Calculations on Mg₉Se₈Br₂ (R3̄m) with r2SCAN+rVV10 yield a magnetization M of 0.00 Bohr magnetons per atom.
Calculations on Ta₂Nb (Fmmm) with r2SCAN meta-GGA yield a magnetization M of 0.00 Bohr magnetons per atom.
Calculations on Y₂HfZrSb₂ (P4̄m2) with r2SCAN meta-GGA (remark: the magnetic order is undecided) yield a magnetization M of 0.14 Bohr magnetons per atom.
With r2SCAN meta-GGA, we obtain for orthorhombic perovskite NaMgF₃ a magnetization M of 0.00 Bohr magnetons per atom.
Calculations on LiBiW₂O₈ (C2) with DFT (PBEsol) yield a magnetization M of 0.00 Bohr magnetons per atom.
Calculations on BaPdH₂ (I4/mcm) with DFT (PBEsol) yield a magnetization M of 0.00 Bohr magnetons per atom.
With r2SCAN+rVV10, we obtain for LaO(ClO₂) (Pcca) a magnetization M of 0.00 Bohr magnetons per atom.
With r2SCAN meta-GGA, we obtain for AgSn₃P₄ (Pm3̄m) a magnetization M of 0.00 Bohr magnetons per atom.
Calculations on Ga(NH₃)H₃ (R3m) with HSE06+D3 yield a magnetization M of 0.00 Bohr magnetons per atom.
Calculations on LiPaP₂ (I4₁/amd) with r2SCAN+rVV10 yield a magnetization M of 0.00 Bohr magnetons per atom.
Calculations on NaZr₂TiN₄ (Cmmm) with r2SCAN meta-GGA yield a magnetization M of 0.00 Bohr magnetons per atom.
Calculations on La₂CuZn (Fm3̄m) with DFT (PBEsol) yield a magnetization M of 0.00 Bohr magnetons per atom.
Calculations on BaCdSnAs₂ (Cmc2₁) with r2SCAN+rVV10 yield a magnetization M of 0.00 Bohr magnetons per atom.
Calculations on nevskite (BiSe) with r2SCAN+rVV10 yield a magnetization M of 0.00 Bohr magnetons per atom.
Calculations on CsIn₃ (P6₃/mmc) with r2SCAN+rVV10 yield a magnetization M of 0.00 Bohr magnetons per atom.
With r2SCAN meta-GGA, we obtain for SrNiBN (P4/nmm) a magnetization M of 0.00 Bohr magnetons per atom.
With DFT (PBEsol), we obtain for Ca2IrH4 (I4/mmm) a magnetization M of 0.00 Bohr magnetons per atom.
Calculations on NaHfSe₂ (R3̄m) with r2SCAN+rVV10 yield a magnetization M of 0.00 Bohr magnetons per atom.
Calculations on BaSbI (P2₁/m) with HSE06+D3 yield a magnetization M of 0.00 Bohr magnetons per atom.
With r2SCAN meta-GGA, we obtain for AgScIn2Br6 (Fm-3m) a magnetization M of 0.00 Bohr magnetons per atom.
With r2SCAN+rVV10, we obtain for Na₄Zn₄BiP₃ (Amm2) a magnetization M of 0.00 Bohr magnetons per atom.
Calculations on Li4Cu2SbAs (P-4m2) with r2SCAN meta-GGA yield a magnetization M of 0.00 Bohr magnetons per atom.
With r2SCAN+rVV10, we obtain for Ga₂OSe₂ (Cm) a magnetization M of 0.00 Bohr magnetons per atom.
Calculations on CdNiF₆ (R3̄) with r2SCAN+U yield a magnetization M of 0.00 Bohr magnetons per atom.